DFT results

Crystal & Symmetry & Case & expt. & Functional & Remark & Result \\
\hline
gittinsite (CaZrSi2O7) & - & - & - & DFT-r2SCAN & - & modulus of rigidity 66 GPa; E-modulus 172 GPa \\
α-Sr2VO4 & I4/mmm, No. 139 & - & - & DFT-r2SCAN & - & crystal elongation from the Wulff construction 1; particle flatness (Wulff model) 1.27; mean specific surface energy of the Wulff polyhedron 0.94 J/m2; formation energy at a particle size of 5 nm -2.942 eV/atom; sphericity Ψ of the equilibrium particle shape 0.91; contribution of {001} to the surface area of the equilibrium crystal shape (ECS) 30 % \\
Pd & Fm-3m & no spin & Pd (Fm-3m): density = 12 g/cm³ (near STP), cohesive energy = 3.89 eV per atom (tabulated as surface binding energy, taken equal to cohesive energy) & DFT-r2SCAN & - & D_calc 11.81 g/cc; energy of cohesion 4.08 eV/atom \\
La6Rh3Ir & P2_1/m, No. 11 & - & - & r2SCAN+rVV10 & - & incompressibility 60 GPa \\
Cu15Te8 & P3m1, No. 156 & - & - & r2SCAN+rVV10 & - & E_f -0.05 eV/atom \\
Li4CuAgGe2 & I-42d & (101) surface & - & r2SCAN+rVV10 & - & work function Φ 3.60 eV \\
Hf2Ni2Pd & P4/mbm, No. 127 & (111) surface plane, without spin polarization & - & DFT-r2SCAN & - & surface energy γ 2.09 J/m2 \\
BaSrLa4O8 & Pmc2_1, No. 26 & - & - & DFT-r2SCAN & - & incompressibility 78 GPa \\
Sr2CdBi2 & Cmc2_1, No. 36 & - & - & r2SCAN+rVV10 & - & D_calc 6.71 g/cc; decomposition energy (negative if stable) -10 meV/atom; energy of cohesion 2.94 eV/atom \\
Li2ZnGeO4 (lithium zinc orthogermanate) & Pc, No. 7 & (010) surface plane & - & DFT-r2SCAN & - & adsorption energy of H2O calculated with the r²SCAN functional -1.09 eV \\
MgNiSi2 & P2_1/m, No. 11 & - & - & the RPA on the rivals' mixture (on r2SCAN's orbitals) & - & ΔE_RPA relative to the competing phase mixture 22 meV/atom \\
CuSn2As3 & Cc, No. 9 & - & - & DFT-r2SCAN & - & E_form of the lowest-energy stoichiometric antisite pair 0.81 eV \\
CaCrSi2O6 & C2/c, No. 15 & - & - & DFT-r2SCAN & - & D_calc 3.53 g/cc; decomposition energy (negative if stable) 91 meV/atom; energy of cohesion 6.07 eV/atom \\
CePt3Al2 & P6/mmm, No. 191 & - & - & DFT-r2SCAN & - & D_calc 12.04 g/cc; decomposition energy (negative if stable) 30 meV/atom; energy of cohesion 5.84 eV/atom; electronic density of states at the Fermi level N(EF) 0.57 per eV per atom \\
Zr2Ga3 & Fdd2, No. 43 & - & - & DFT-PBEsol & - & E_f -0.68 eV/atom \\
Ba3SeO6 & C2/m, No. 12 & - & - & DFT-HSE06 & - & magnetization M 0.00 μB/atom \\
CeRhZn2 & Cmcm, No. 63 & (111) surface plane & - & DFT-r2SCAN & - & work function Φ 3.17 eV \\
ZnGa2S4 (zinc gallium sulfide) & P-42m, No. 111 & - & - & r2SCAN+rVV10 & - & E_f -0.89 eV/atom \\
ordered Mg0.5Cd0.5Te & P-4m2, No. 115 & interstitial silver & - & r2SCAN+rVV10 & - & relaxation volume of one Ag interstitial 17.8 Å^3; M_tot(host cell + one Ag atom) − M_tot(host cell) 0.00 Bohr magnetons \\
CaMn3(P2O7)2 & P2_1/c, No. 14 & - & - & a search for hops corrected in HSE06 (with a learned potential, which alone relaxed some or all structures) & - & Em (Cu_i, lowest-barrier path, HSE06) 1.102 eV \\
AgMg2InTe4 & I-42m, No. 121 & neutral magnesium monovacancy & - & DFT-r2SCAN & - & change in net magnetic moment per vacancy 0.00 Bohr magnetons \\
PbZn26O27 & F-43m, No. 216 & - & - & DFT-HSE06 & - & atomic volume 12.2 Å^3/atom \\
spinel nickel cobalt sulphide & - & - & - & r2SCAN+rVV10 & with most of the surface rearranged & crystal elongation from the Wulff construction 1; particle flatness (Wulff model) 1; largest {hkl} Wulff area fraction 53 %; mean specific surface energy of the Wulff polyhedron 1.183 J/m2; formation energy at a particle size of 5 nm -0.431 eV/atom; sphericity Ψ of the equilibrium particle shape 0.94 \\
CuAl2-type Zr2Ni & - & (211) surface plane, without spin polarization & - & r2SCAN+rVV10 & - & surface energy γ 2.10 J/m2 \\